We ran PBE+D3(BJ) on MgZn2O3 (Cmc21) (Cmc21 order with 44% unlike pairs) (remark: doubtful: it includes the strain energy of another functional's geometry) and found that its heat of formation is -1.81 eV atom⁻¹.